At the ωB97M-V//ωB97X-D3(BJ) level, gaseous TaF3(OiPr) (name: trifluoro(isopropoxo)tantalum) (remark: not checked against measurements) shows an adiabatic ionization energy of 6.43 eV.

According to r2SCAN+SOC, L12 AuCu3 (remark: not checked against measurements) has a product ρλ of resistivity and mean free path (constant mean free path) of 9.74 ×10⁻¹⁶ Ω m².